Calculated properties

| compound | symmetry | theory | result |
|---|---|---|---|
| Ag3Br2F6P | C2/m, #12 | r2SCAN + SOC | SOC-induced valence-band spin splitting 0.00 meV; linear spin-splitting coefficient for holes 0.00 eV Å; magnitude of the conduction-band spin splitting 0.00 meV; conduction band spin splitting parameter αc 0.00 eV Å |
| AlBaN5O3Si4 | Cmc2_1, #36 | r2SCAN + SOC | SOC-induced valence-band spin splitting 1 meV; magnitude of the conduction-band spin splitting 0.00 meV |
| Br2O4Sr3Te | Amm2, #38 | r2SCAN + SOC | SOC-induced valence-band spin splitting 12 meV; magnitude of the conduction-band spin splitting 10 meV; conduction band spin splitting parameter αc 0.22 eV Å |
| Rb2AgAsS4 | Fddd | r2SCAN + SOC | SOC-induced valence-band spin splitting 0.00 meV; linear spin-splitting coefficient for holes 0.00 eV Å; magnitude of the conduction-band spin splitting 0.00 meV; conduction band spin splitting parameter αc 0.00 eV Å |
| C14H17IO3 | P-1 | r2SCAN + SOC | SOC-induced valence-band spin splitting 0.00 meV; linear spin-splitting coefficient for holes 0.00 eV Å; magnitude of the conduction-band spin splitting 0.00 meV; conduction band spin splitting parameter αc 0.00 eV Å |
| AcCs3O3 | Imma, #74 | r2SCAN + SOC | SOC-induced valence-band spin splitting 0.00 meV; linear spin-splitting coefficient for holes 0.00 eV Å; magnitude of the conduction-band spin splitting 0.00 meV; conduction band spin splitting parameter αc 0.00 eV Å |
| Ca3HfP6Th2 | C2/m, #12 | r2SCAN + SOC | SOC-induced valence-band spin splitting 0.00 meV; linear spin-splitting coefficient for holes 0.00 eV Å; magnitude of the conduction-band spin splitting 0.00 meV; conduction band spin splitting parameter αc 0.00 eV Å |
| NaHfO(AsO4) | C2/c | r2SCAN + SOC | SOC-induced valence-band spin splitting 0.00 meV; linear spin-splitting coefficient for holes 0.00 eV Å; magnitude of the conduction-band spin splitting 0.00 meV; conduction band spin splitting parameter αc 0.00 eV Å |
| BaBe2F8K2 | R-3m, #166 | r2SCAN + SOC | SOC-induced valence-band spin splitting 0.00 meV; linear spin-splitting coefficient for holes 0.00 eV Å; magnitude of the conduction-band spin splitting 0.00 meV; conduction band spin splitting parameter αc 0.00 eV Å |
| ordered Rb1.5K0.5BeF4 | P-3m1, #164 | r2SCAN + SOC | SOC-induced valence-band spin splitting 0.00 meV; linear spin-splitting coefficient for holes 0.00 eV Å; magnitude of the conduction-band spin splitting 0.00 meV; conduction band spin splitting parameter αc 0.00 eV Å |
| Al10Ba3O20Pd | C2/m, #12 | r2SCAN + SOC | SOC-induced valence-band spin splitting 0.00 meV; linear spin-splitting coefficient for holes 0.00 eV Å; magnitude of the conduction-band spin splitting 0.00 meV; conduction band spin splitting parameter αc 0.00 eV Å |
| Ba3N7P3 | P2/c, #13 | r2SCAN + SOC | SOC-induced valence-band spin splitting 0.00 meV; linear spin-splitting coefficient for holes 0.00 eV Å; magnitude of the conduction-band spin splitting 0.00 meV; conduction band spin splitting parameter αc 0.00 eV Å |